First-principles data

With GW (G0W0 from r²SCAN), we obtain for triclinic TlScLi2S2Se2 in P1 (-2.25% uniaxial deformation along [010]) a theoretical band gap of 3.03 eV.